Simulation summary

Crystal  Symmetry  System  Functional  Remark  Result
tetragonal HfGeSi4N8  I-4  [001] axis strained uniaxially by +0.5%  GFN1-xTB (tight binding)  -  energy relative to the unstrained cell 0.094 meV/atom; uniaxial stress, positive in tension 0.540 GPa
trigonal GaAlNAs  P3m1  [1-100] axis strained uniaxially by +4.5%  rev-vdW-DF2  doubtful  energy relative to the unstrained cell 7.446 meV/atom
BN  -  sheet, +0.75% biaxial strain in its plane  MACE-MPA-0 (machine-learned potential)  -  energy relative to the unstrained cell 2.493 meV/atom; mean in-plane stress, positive in tension 1.934 N/m
MgZn3O4  Amm2  -1.6% uniaxial strain along [010]  vdW-DF-cx  -  energy relative to the unstrained cell 0.909 meV/atom; uniaxial stress, positive in tension -1.599 GPa
Ba2GaTaO6  P4/mmm  -1.2% biaxial strain in the (100) plane  PBE+rVV10L  -  energy relative to the unstrained cell 3.979 meV/atom; mean in-plane stress, positive in tension -3.657 GPa
cubic perovskite LaTiO3  -  (001) plane strained biaxially by +2.4%  r2SCAN+rVV10  doubtful  energy relative to the unstrained cell 13.74 meV/atom
hexagonal ScTiInC  P-6m2  strained +5.4% in shear between [0001] and [11-20]  PET-OMat-S (machine-learned potential)  -  energy relative to the unstrained cell 7.831 meV/atom; shear stress 2.684 GPa
rhombohedral CoIrNi2Si8  R-3m  [0001] axis strained uniaxially by -2%  r2SCAN  doubtful: it includes the strain energy of another functional's geometry  energy relative to the unstrained cell 5.246 meV/atom
orthorhombic Sr3P4  Fdd2  [001] axis strained uniaxially by +3%  PBEsol  -  energy relative to the unstrained cell 4.726 meV/atom; uniaxial stress, positive in tension 2.031 GPa
tetragonal SnSiGe2  I-42d  (001) plane strained biaxially by +3%  GFN1-xTB (tight binding)  -  energy relative to the unstrained cell 13.06 meV/atom; mean in-plane stress, positive in tension 2.677 GPa
AlInGa2S6  R3  -1.5% uniaxial strain along [11-20]  SevenNet-l3i5+D3(BJ) (machine-learned potential)  -  energy relative to the unstrained cell 1.137 meV/atom; uniaxial stress, positive in tension -1.263 GPa
spinel CdIn2O4  -  [110] axis strained uniaxially by +1%  CHGNet 0.3.0 (machine-learned potential)  -  energy relative to the unstrained cell 0.426 meV/atom; uniaxial stress, positive in tension 0.914 GPa
perovskite CsCdF3  -  [001] axis strained uniaxially by +2.4%  PBE  -  energy relative to the unstrained cell 2.235 meV/atom; uniaxial stress, positive in tension 1.495 GPa
zinc-blende ZnS  F-43m  +2% uniaxial strain along [111]  WC  -  energy relative to the unstrained cell 2.842 meV/atom; uniaxial stress, positive in tension 2.349 GPa
tetragonal Al4P2AsSb  P-42m  uniaxial [110] strain of -3.6%, laterally clamped  GFN1-xTB (tight binding)  -  energy relative to the unstrained cell 11.24 meV/atom; uniaxial stress, positive in tension -4.821 GPa
trigonal Sn2S3Se  P3m1  (0001) plane strained biaxially by +2%  PBE+D3(BJ)  -  energy relative to the unstrained cell 7.267 meV/atom; mean in-plane stress, positive in tension 2.539 GPa